Calculated properties

Q: What does one-shot HSE06 on r2SCAN+rVV10 orbitals and geometries give for an unsupported (111) nanosheet comprising 5 cationic layers of orthorhombic Pca21-Hf0.5Zr0.5O2 ([001] polar axis, Hf and Zr on alternating atomic planes, H2O adsorbed on both surfaces at 3 per 45 Å² each) (remark: not checked against measurements; sensitive to the arrangement of H; the k-mesh can miss a band edge)?
A: The bulk-referenced electron affinity (positive polarization face) is 0.64 eV and the bulk-referenced electron affinity (negative polarization face) is 2.44 eV.

Task: estimate the r2SCAN+rVV10 result for a freestanding (101)-oriented nonpolar Pbcn ZrO2 thin film with a thickness of 7 cation layers (indices defined for lattice constants 5.0, 5.6, 5.2 Å, nothing adsorbed) (remark: not checked against measurements; the Pbcn crystal isn't quite a minimum; the k-mesh can miss a band edge).
Answer: electron affinity (E_vac − bulk EC), higher-E_vac face 1.76 eV and EA (bulk band edge, lower-vacuum-level surface) 1.16 eV

Q: What does one-shot HSE06 on r2SCAN+rVV10 orbitals and geometries give for a free-standing fluorite (Fm-3m) CeO2(111) slab with 5 cation layers (1 NH3 adsorbed on each surface per 51 Å² cell) (remark: not checked against measurements; sensitive to the arrangement of H; one-shot gaps come out too wide in this compound; the k-mesh can miss a band edge)?
A: The average bulk-based EA of the two surfaces is 1.55 eV.

Task: estimate the r2SCAN+rVV10 result for a freestanding (101)-oriented nonpolar Pbcn HfO2 thin film with a thickness of 8 cation layers (Miller indices referred to a 4.9 × 5.7 × 5.2 Å cell, 3 H2O adsorbed per 41 Å² surface cell on each side) (remark: not checked against measurements; sensitive to the arrangement of H; the k-mesh can miss a band edge).
Answer: average bulk-based EA of the two surfaces 1.50 eV